crystal & space group & system & method & on-site force constant of Cr along the softest direction [eV/Å²] & intermediate principal on-site spring constant k_mid of chromium [eV/Å²] & on-site IFC of Cr (stiffest axis) [eV/Å²] \\
\hline
wurtzite AlN & P63mc, No. 186 & Cr on the Al site, neutral, 3 unpaired electrons & r²SCAN & 17.1 & 17.8 & 22.1 \\